Computed values

Calculations on the thermal ALD recipe for CoAl on CoAl(110) (Al/Co termination, pulse 1: Co(acac)3, pulse 2: Al(CH3)3) (doses: 10 Pa for 2 s then 100 Pa for 10 s, with 5 s purges, acac: acetylacetonate) with a mean-field microkinetic model on r²SCAN+rVV10//rev-vdW-DF2 (worse than guessing on published processes) (remark: this model missed its lab check; the model has no sink for the precursor's carbon, so any that stays limits growth; the slab's lower magnetic state isn't used; no growth of CoAl, with solid C favoured; that may be false, as this functional puts deposition too far uphill) yield a net GPC (Al, 400 °C) of 0.00 atoms/nm² and a net GPC (Co, 400 °C) of 0.00 atoms/nm².

Calculations on a C atom (in C3H6O; bonded to O and 2 C, and to O of the surface) of reacted acetone (inserted into a surface Si-O bond) on OH-terminated amorphous SiO2 (4.1 OH nm⁻²) (coverage 0.69 per nm²) with PBEsol ΔSCF on r²SCAN+rVV10 geometries (remark: not checked against measurements; one small patch, and a learned potential made the glass; the surface is metastable, as it has a lower form; other products may be lower) yield a core-level C 1s binding-energy shift (relative to C bonded to O and 2 C in gaseous acetone) of 0.61 eV.

With PBEsol, we obtain for tantalum replacing molybdenum at the pure edge (1/2)⟨111⟩ dislocation in Mo (space group Im-3m) (Burgers vector 1/2⟨111⟩, line along ⟨112⟩, glide plane (110), one defect per 7.7 Å of line) a nearest-neighbor distance of Ta at the dislocation core of 2.7 Å, a Loewdin partial charge of the tantalum atom at the dislocation core of 0.10 e, a core-centre distance of the minimum-energy site of 1.7 Å and a percentage excess in Voronoi volume at its preferred site in the pristine core of 15.5 %.

Calculations on Sn_Al in α-Al2O3 (space group R-3c) (charge +1, no free-carrier scattering, averaged over directions) with r²SCAN + T-matrix and Boltzmann transport (remark: this method missed its lab check on dopants that give free carriers; the defect's scattering is probably a little low) yield a lattice contribution to the thermal conductivity at 300 K with 1 × 10¹⁷ defects per cm³ of 39.5 W m-1 K-1, a lattice thermal conductivity at 300 K for a defect concentration of 1 × 10¹⁸ cm⁻³ of 39.3 W m-1 K-1, a phonon contribution to the thermal conductivity at 300 K with 1 × 10¹⁹ defects per cm³ of 37.6 W m-1 K-1, a lattice thermal conductivity at 300 K for a defect concentration of 1 × 10²⁰ cm⁻³ of 29.3 W m-1 K-1 and a phonon thermal conductivity at 300 K and a defect density of 1 × 10²¹ cm⁻³ of 14.7 W m-1 K-1.

With PBEsol on rescaled r²SCAN geometries, we obtain for cleavage fracture along a (110) sheet of H_i defects in InP (space group F-43m) (8.11 H per nm² or 2 per primitive cell of the plane, neutral cell, cut between atomic planes 2.09 Å apart, with In and P outermost on both sides) (remark: not checked against measurements; the guests' form in the crystal is probably only metastable) a change in relaxed work of separation per H atom (bulk-to-surface segregation energy, negative if embrittling) of -0.59 eV, a change in relaxed work of separation ΔW_sep/W_sep,0 relative to the pure crystal of -55.9 % and a relaxed work of separation W_sep (both surfaces combined) of 0.609 J/m^2.

With r²SCAN+rVV10, we obtain for one palladium atom on an unsupported 1H-MoS2 monolayer with two neighbouring columns of sulfur removed (remark: this method missed its lab check) a −ΔE_ads at the most stable site, relative to the free atom of 4.39 eV, a penetration transition-state energy vs. free atom of -1.81 eV, a formation energy at the most stable site, referenced to bulk Pd of 0.04 eV, a formation energy of the pass-through transition state, referenced to bulk Pd of 2.63 eV, a relative energy of the deepest site (zero: adatom on pristine sheet) of -1.74 eV and an energy relative to an adatom on the pristine sheet at the transition state for passing through of 0.84 eV.

Calculations on gaseous Ti(NH2)2 (name: diamidotitanium) with binary-encounter-Bethe (BEB) theory on Hartree-Fock orbitals with an ωB97M-V threshold (remark: not checked against measurements; Hartree-Fock's electronic state may differ from DFT's) yield a total ionization cross section at an incident electron energy of 8 eV of 0.243 Å², a total ionization cross section at an incident electron energy of 10 eV of 0.552 Å², a total ionization cross section at an incident electron energy of 12 eV of 1.25 Å², a total ionization cross section at an incident electron energy of 15 eV of 2.39 Å², a total ionization cross section at an incident electron energy of 20 eV of 4.38 Å² and a total ionization cross section at an incident electron energy of 30 eV of 6.96 Å².

Calculations on Sb single atom + V_Se(top) in free-standing InSe monolayer (where it lands from above) with r²SCAN+rVV10 yield a Q_B(Sb) of -0.33 e, a μ_Sb (Hirshfeld) of 0.50 μ_B, a net spin magnetization of 1 μ_B and a r_min(Sb–In) of 2.75 Å.

With TASK on r²SCAN geometries, we obtain for arsenic-doped germanium (Fd-3m) with a substitutional dopant concentration of 6.8×10²⁰ cm⁻³ (1.56 at.%) (periodic array of neutral dopants, at the undoped r2SCAN lattice, no spin-orbit coupling, conduction band edge taken at L) (remark: the same calculation in HSE06 missed its lab check; the band edge that is followed isn't the host's outermost in this method) a calculated Δ(E_C − E_V) on doping for the host-like band edges of -0.027 eV.

Calculations on a water interstitial (H2O or 2 OH) in a-InGaZnO4 (quench rate 3 K ps⁻¹) (at a site beside a void where it rests at charge 0 as two hydroxyls, with O bonded to In at 2.18 Å, In at 2.31 Å, Zn at 2.38 Å, and O bonded to Zn at 2.05 Å, In at 2.12 Å, In at 2.38 Å) with HSE06 (remark: a learned potential made the glass; not checked against measurements, and a related check on crystals missed; one site in one model) yield a reaction energy for dissociation of the molecule into two hydroxyls of -0.16 eV.

Calculations on the gas-phase reaction La(OiPr)3 + H2O → La(OH)(OiPr)2 + iPrOH with ωB97M(2)//PBE0-D3(BJ) (remark: not checked against measurements; the saddle lies below the separated products; the reactants first form a complex; the barrier from the reactants' complex may be much higher) yield a Δ‡H (one step, 298 K, from separated reactants) of -64.2 kJ mol⁻¹.

Calculations on octylphosphonic acid adsorbed on clean W(110) (1.48 nm² cell) with transition-state theory on rev-vdW-DF2//r²SCAN+rVV10 (remark: this method missed its lab check on desorption; crowded by its periodic images) yield an activation energy for molecular desorption from the Arrhenius equation at 250 °C of 2.14 eV, a log10 of the rate constant for non-dissociative desorption in s⁻¹ at 150 °C of -4.6, a log10 of the rate constant for non-dissociative desorption in s⁻¹ at 250 °C of 0.3, a log10 of the rate constant for non-dissociative desorption in s⁻¹ at 350 °C of 3.6 and a log10 of the rate constant for non-dissociative desorption in s⁻¹ at 450 °C of 6.0.

Calculations on an isolated C adatom on Ru(0001) with r²SCAN+rVV10 yield a d_min(adatom–Ru) at the lowest-energy adsorption site of 1.91 Å, a h_ad at the global-minimum site (zero at the clean surface's outermost atom) of 1.03 Å, a Bader partial charge at the energetically preferred site of -0.67 e and an adatom local spin magnetic moment, magnitude, by Hirshfeld analysis at the energetically most favourable site of 0.00 μ_B.

With ωB97X-D3(BJ), we obtain for gaseous TaI5⁺ (doublet, rearranged, cation of: tantalum pentaiodide) a Hirshfeld charge on Ta of 0.33 e, a min. signed Hirshfeld charge on one I atom of 0.08 e, a highest net charge on an individual iodine atom from Hirshfeld population analysis of 0.17 e, a Hirshfeld spin density on Ta of 0.02, a lowest Hirshfeld atomic spin density among the I atoms of 0.00 and a maximum Hirshfeld spin population on a single I atom of 0.49.

Calculations on CH2CHCC(ads) on β-Mo2N(001) (Mo/N-term.) with rev-vdW-DF2 (remark: this method missed its lab check; the program warned about an electronic state) yield a formation energy (reference species: CH4(g), H2(g)) of 3.69 eV.

With PBEsol ΔSCF on r²SCAN+rVV10 geometries, we obtain for a surface Rh atom (bonded to 9 Rh, and to Xe of the adsorbate; level with the adsorbate-free surface's top heavy atom) beside reacted XeF2 (split into Xe (on Rh) and 2 × F (on Rh)) on clean Rh(111) (coverage 1.01 per nm²) (remark: its lab check passed, but had no case like this; other products may be lower) a Rh 3d5/2 core-level binding energy relative to E_F (calibrated against one experimental peak) of 306.78 eV and a XPS chemical shift of Rh 3d5/2 from the substrate component of -0.44 eV.

With HSE06 (relaxed in HSE06), we obtain for interstitial H in a non-crystalline In-Ga-Zn mixed oxide (In:Ga:Zn = 1:1:4 by moles of metal) (156-atom sample no. 5) (remark: a learned potential made the glass; the activation energy is too high, to judge by measurements) a minimax barrier for long-range diffusion starting at the lowest-energy site, charge state +1 of 1.46 eV.

Calculations on interstitial B (B_i) diffusion in Al3Sc (space group Pm-3m) (at the highest saddle for diffusion in three dimensions, B next to 4 Al and 2 Sc) with r²SCAN (remark: rough, from a coarse k-mesh) yield a relaxation volume of 15.1 Å3.

Calculations on O vacancy in the vicinity of the a-InGaZnO4/a-SiO2 interface (model no. 2) (1.2 Å into the amorphous InGaZnO4 from interface 1, total charge 0, reaction: the O vacancy + H2 → 2 H on its cations) with HISS (remark: one path at one site in one model; an end point may not be fully relaxed; not checked against measurements) yield an energy barrier from the initial state to the transition state of 1.21 eV.

With HSE06 on r²SCAN geometries, we obtain for an In atom (bonded to 6 O; 3.85 Å from the defect) at interstitial H (charge -1; as a hydroxyl; nearest metals Zn at 2.3 Å, In at 2.5 Å, In at 2.6 Å, In at 2.8 Å and In at 2.8 Å) in amorphous In-Zn oxide (In:Zn = 1:1) (remark: such values missed their lab check, which had only other elements; a learned potential made the glass; metals trap two of the electrons, and in HSE06 such forms are almost never as stable as charge +1; includes a lasting rearrangement of the glass) a C_Q(¹¹⁵In) of 106 MHz.

Calculations on S_Se in As2Se3 (space group C2/m) (on the 4i site with 3 As neighbours at a mean 2.64 Å) with r²SCAN+rVV10 with HSE06 band edges (remark: a charge may not be stable; this method missed its lab check) yield a charge-state transition level (0/-2) referenced to the VBM of 0.88 eV and a charge-state transition level (0/-2) under the CBM of 0.19 eV.

Calculations on a Si-centred dangling bond with O₂Si back-bonds near the interface of SiO2 grown on Si(111) (1.4 Å into the amorphous SiO2 from interface 1, total charge 0, reaction: Si• + H2 → Si-H + H) with LC-ωPBE (remark: one path at one site in one model; the released atom ends up bonded, not free; an end point may not be fully relaxed; more than one step, with one saddle converged; the same calculation in HSE06 missed its lab check) yield an apparent activation energy relative to the separated neutral dangling bond and gas-phase H2 of 0.89 eV.

Calculations on the reaction O-[C3H9Si]* + HfCp2Cl2 → O-Hf(C5H5)2Cl* + [C3H9Si]Cl (HfCp2Cl2 = dichlorobis(cyclopentadienyl)hafnium) at a full inhibitor layer of (dimethylamino)trimethylsilane (bound by SiMe3(NMe2) + H* → SiC3H9* + C2H7N; 2.5 per nm²), less one molecule per cell, on amorphous HfO2 surface with an OH density of 6.7 nm⁻² (1.19 nm² cell, gas at 10 Pa) with transition-state theory on r²SCAN+rVV10 (remark: not checked against measurements; one patch of a glass that a learned potential made; with estimated vibrations) yield a log10 of the attempt frequency for reaction from the adsorbed state in s⁻¹ at 250 °C of 13.4 and a log10 of the first-order rate constant for reaction of the adsorbed species, in s⁻¹, at 250 °C of -13.9.

Calculations on the etch step (*Ge)3GeH + HF(g) + H2O(g) → (*Ge)2GeHF + *GeH + H2O(g) (HF breaking the Ge-Ge back bond, with H2O as the proton's relay) on H-terminated Ge(111) (one H per surface Ge atom) (1.25 nm² cell) with transition-state theory on HSE06-D3(BJ)//r²SCAN+rVV10 with a ωB97M-V cluster correction (remark: r2SCAN+rVV10 missed its lab check on barriers) yield a log base 10 of the per-second reaction rate constant of the adsorbed species at 25 °C of -29.8, a log base 10 of the per-second reaction rate constant of the adsorbed species at 250 °C of -12.2 and a log base 10 of the per-second reaction rate constant of the adsorbed species at 600 °C of -2.8.